1. one added water molecule (whole or as two hydroxyls) in amorphous In-Zn oxide (In:Zn = 1:2), at a site beside a void where it rests at charge 0 as two hydroxyls, with O bonded to Zn at 1.99 Å, In at 2.18 Å, In at 2.36 Å, and O bonded to In at 2.20 Å, In at 2.21 Å, Zn at 2.46 Å: HSE06 (remark: a learned potential made the glass; not checked against measurements, and a related check on crystals missed; one site in one model) E$_{2OH}$ − E$_{molecule}$ -0.86 eV
2. one added water molecule (whole or as two hydroxyls) in amorphous In-Ga oxide (In:Ga = 2:1), at a site beside a void where it rests at charge 0 as two hydroxyls, with O bonded to Ga at 1.91 Å, In at 2.25 Å, and O bonded to In at 2.09 Å, In at 2.13 Å: HSE06 (relaxed in HSE06) (remark: a learned potential made the glass; not checked against measurements, and a related check on crystals missed; one site in one model) E$_{2OH}$ − E$_{molecule}$ -0.73 eV
3. absorbed moisture (a single H2O, molecular or as two -OH groups) in amorphous indium-gallium-zinc oxide with a metal atom ratio of 2:1:3, at a site beside a void where it rests at charge 0 as two hydroxyls, with O bonded to Zn at 2.16 Å, In at 2.19 Å, Zn at 2.29 Å, and O bonded to Zn at 2.02 Å, Zn at 2.16 Å, In at 2.16 Å: r2SCAN (remark: a learned potential made the glass; not checked against measurements, and a related check on crystals missed; one site in one model) E$_{2OH}$ − E$_{molecule}$ -1.25 eV
4. one added water molecule (whole or as two hydroxyls) in amorphous In-Ga-Zn oxide (In:Ga:Zn = 3:1:1), at a site beside a void where it rests at charge 0 as two hydroxyls, with O bonded to Zn at 2.05 Å, In at 2.10 Å, In at 2.53 Å, and O bonded to In at 2.19 Å, In at 2.22 Å, In at 2.33 Å: HSE06 (relaxed in HSE06) (remark: a learned potential made the glass; not checked against measurements, and a related check on crystals missed; one site in one model) E$_{2OH}$ − E$_{molecule}$ -0.58 eV